Calculated properties

[DFT (r2SCAN)] LiFe6Ge6 (P6/mmm): formation energy = -0.09 eV per atom
[DFT (r2SCAN)] Sc2ZrCo (Pnma): formation energy = -0.13 eV per atom
[DFT (r2SCAN)] NiAs-type CuSn (P63/mmc): formation energy = 0.01 eV per atom
[DFT (r2SCAN)] CaTeO3 (P21): formation energy = -2.12 eV per atom; vs experiment: CaTeO3 (phase not stated): formation enthalpy = -1123 kJ/mol
[DFT (r2SCAN)] Nb4Fe3 (P6/mmm): formation energy = -0.01 eV per atom
[DFT (r2SCAN)] ordered Sr0.5Ca0.5Pb3 (P4/mmm): formation energy = -0.42 eV per atom
[DFT (r2SCAN)] YBi(BO3)2 (R-3): formation energy = -2.66 eV per atom
[DFT (r2SCAN)] MnB (Cmcm): formation energy = -0.46 eV per atom; vs experiment: MnB (Pnma): formation enthalpy = -75.3 kJ/mol (298 K)
[DFT (r2SCAN)] NiRh2Te4 (C2/m): formation energy = -0.36 eV per atom
[r2SCAN+rVV10] AgHgSbSe2 (P21/m): formation energy = -0.07 eV per atom
[r2SCAN+U] wurtzite manganese monoxide: formation energy = -1.97 eV per atom; vs experiment: MnO (rock-salt, Fm-3m): formation enthalpy = -384.8 kJ/mol (298 K)
[DFT (r2SCAN)] chalcopyrite copper gallium selenide: formation energy = -0.57 eV per atom; vs experiment: formation enthalpy = -316.6 kJ/mol
[DFT (PBEsol)] Ti2PbC (P63/mmc): formation energy = -0.66 eV per atom
[DFT (r2SCAN)] RbCu2S3 (C2/m): formation energy = -0.43 eV per atom
[DFT (r2SCAN)] KLiBeH4 (Pnma): formation energy = -0.35 eV per atom
[r2SCANh] ordered Sr0.25Ca0.75O (Pm-3m): formation energy = -3.11 eV per atom